According to DFT (r2SCAN), NiAgPd2In2 [P3m1] (on the lattice of NiAgCu2In2) has a bulk modulus of 182 GPa.